DFT results

cubic Al1 Cr1 Hf1 Ru1 (F-43m, no. 216), neutral vacancy on the Al sublattice, supercell of 32 atoms
functional: LAK
remark: doubtful: the moment doesn't fit the electron count, so bands are partly filled on this k-mesh
calculated occupied-unoccupied gap: 0.000 eV

monoclinic F3 O2 Re1 (P21/c, no. 14), Cl substitutional on O (site 2 of 2), substituted fraction x = 1/16
functional: PBEsol0
calculated occupied-unoccupied gap: 3.342 eV
net spin magnetization integrated over the cell: 1 μB

tetragonal Ni1 Pd3 S4 (P42/m, no. 84)
functional: DFT-LDA
calculated occupied-unoccupied gap: 0.082 eV

pyrite-type PdSe2, Pb substitutional on Pd, 12.5% Pb doping
functional: r2SCAN meta-GGA
calculated occupied-unoccupied gap: 0.000 eV

monoclinic Ge1 S3 Se5 Sn3 (Pm, no. 6)
functional: rVV10
calculated occupied-unoccupied gap: 0.131 eV

monoclinic MnGeO3, Sb substitutional on Ge, substituted fraction x = 1/8
functional: HSE06 hybrid DFT
remark: not the ground state
calculated occupied-unoccupied gap: 1.395 eV
net spin magnetization integrated over the cell: 39 μB
maximum site-projected spin moment: 4.395 μB

monoclinic Nb1 O5 V1 (C2/m, no. 12), Ti substitutional on Nb, substituted fraction x = 1/6
functional: DD-r²SCANH
calculated occupied-unoccupied gap: 3.290 eV
net spin magnetization integrated over the cell: 1 μB
maximum site-projected spin moment: 0.808 μB

cubic HgTe (F-43m, no. 216), Ni substitutional on Hg, substituted fraction x = 1/16
functional: MS-PBEl
remark: doubtful: the moment doesn't fit the electron count, so bands are partly filled on this k-mesh
calculated occupied-unoccupied gap: 0.000 eV